DFT results

At the DD-RSH-CAM level, a hydrogen interstitial in Cd3MgTe4 (#121) shows a (+/-) defect level above the top of the valence band of 1.49 eV and a (+/-) defect level below the bottom of the conduction band of 0.99 eV.